Computed values

Compound & System & Theory & Remark & Result \\
\hline
H2Se on clean C54-TiSi2(001) & coverage 0.64 per nm², intact & rev-vdW-DF2 & not checked against measurements; the thin slab distorts; the surface is metastable, as it has a lower form; at best metastable, as a reacted form is lower in r2SCAN+rVV10 & adsorption energy (negative if bound) -0.91 eV \\
amorphous Ga-Zn oxide (Ga:Zn = 1:2) & Zn atom (bonded to 4 O; 3.61 Å from the defect) at an O vacancy (charge 0; the missing O was bonded to 1 Ga and 3 Zn; nearest metals Ga at 1.4 Å, Zn at 2.0 Å, Zn at 2.4 Å, Zn at 2.5 Å and Ga at 3.4 Å) & r²SCAN & such values missed their lab check; a learned potential made the glass; includes a lasting rearrangement of the glass & ⁶⁷Zn quadrupole coupling constant (C_Q) 4.9 MHz; electric field gradient asymmetry parameter 0.45 \\